Computed values

C₁₆H₁₅N₃O₃S (No. 2)
functional: r²SCAN+rVV10
average Bader charge of C: 0.14 e
average Bader charge of H: 0.10 e
average Bader charge of O: -1.31 e
average Bader charge of N: -1.02 e
average Bader charge of S: 3.21 e

MnYSi (No. 129)
functional: r²SCAN
mean atomic volume: 19.3 Å^3/atom